low-density amorphous InGaZnO4 (5.24 g/cm³), In atom (neighbours O at 2.03, 2.03, 2.13, 2.27 and 2.35 Å; nearest metal Zn at 3.08 Å; 3.29 Å from the defect) at an O vacancy holding one H (charge 0; as H on metal; the missing O was bonded to 2 In and 1 Ga; nearest metals Ga at 2.0 Å, In at 2.3 Å, In at 2.9 Å, Ga at 3.0 Å and In at 3.5 Å) | LAK on r²SCAN geometries (remark: not checked against measurements; a learned potential made the glass; it may ionize in a larger cell; the isotropic part lacks core polarization; this form is never the stable one in HSE06) | a_iso(¹¹⁵In) 307 MHz | principal value of A(¹¹⁵In) with the smallest magnitude 301 MHz | second-strongest principal hyperfine coupling to the indium-115 nucleus 302 MHz | principal value of A(¹¹⁵In) with the largest magnitude 317 MHz
amorphous In-Ga oxide (In:Ga = 1:5), In atom (neighbours O at 2.04, 2.09, 2.11, 2.13 and 2.24 Å; nearest metal Ga at 2.90 Å; 3.34 Å from the defect) at an O vacancy with one H 3.9 Å away (charge 0; as H on metal; the missing O was bonded to 1 In and 2 Ga; the metals nearest to the vacant site are Ga at 1.8 Å, In at 1.8 Å, Ga at 2.3 Å, In at 3.3 Å and Ga at 3.5 Å) | LAK on r²SCAN geometries (remark: not checked against measurements; a learned potential made the glass; the isotropic part lacks core polarization; this form is never the stable one in HSE06) | a_iso(¹¹⁵In) -42.1 MHz | principal value of A(¹¹⁵In) with the smallest magnitude -41.2 MHz | second-strongest principal hyperfine coupling to the indium-115 nucleus -41.7 MHz | principal value of A(¹¹⁵In) with the largest magnitude -43.5 MHz
amorphous In-Ga oxide (In:Ga = 1:2), In atom (neighbours O at 2.04, 2.05, 2.08 and 2.13 Å; nearest metal Ga at 3.12 Å; 5.6 Å from the defect) at an O vacancy (charge +1; the missing O was bonded to 1 In and 2 Ga; nearest metals Ga at 2.0 Å, In at 2.0 Å, Ga at 2.5 Å, Ga at 3.0 Å and Ga at 3.4 Å) | LAK on r²SCAN geometries (remark: not checked against measurements; a learned potential made the glass; the isotropic part lacks core polarization; this form is never the stable one in HSE06) | a_iso(¹¹⁵In) 71.1 MHz | principal value of A(¹¹⁵In) with the smallest magnitude 69.4 MHz | second-strongest principal hyperfine coupling to the indium-115 nucleus 69.7 MHz | principal value of A(¹¹⁵In) with the largest magnitude 74.4 MHz
a-In–Ga–Zn–O with cation ratio In:Ga:Zn = 2:1:1, In atom (neighbours O at 2.05, 2.12, 2.12 and 2.14 Å; nearest metal Ga at 2.97 Å; 1.92 Å from the defect) at an O vacancy with one H 3.2 Å away (charge 0; as H on metal; the missing O was bonded to 2 Ga and 1 Zn; the metals nearest to the vacant site are Ga at 1.8 Å, In at 1.9 Å, Zn at 1.9 Å, Ga at 3.2 Å and Ga at 3.3 Å) | HSE06 on r²SCAN geometries (remark: not checked against measurements; a learned potential made the glass; this method's Ga and In couplings were 30 to 70% too small in two measured radicals; the isotropic part lacks core polarization; this form is never the stable one in HSE06) | a_iso(¹¹⁵In) 816 MHz | principal value of A(¹¹⁵In) with the smallest magnitude 765 MHz | second-strongest principal hyperfine coupling to the indium-115 nucleus 772 MHz | principal value of A(¹¹⁵In) with the largest magnitude 910 MHz